First-principles data

Formula & Symmetry & Functional & Alloy formation enthalpy from the Cm parent compounds Cd$_3$Hg$_3$Se$_2$Te$_4$ and Cd$_3$Hg$_3$Se$_2$S$_4$ [meV atom⁻¹] \\
\hline
Cd3 Hg3 S2 Se2 Te2 & #8 & r2SCAN+rVV10 & 11.03 \\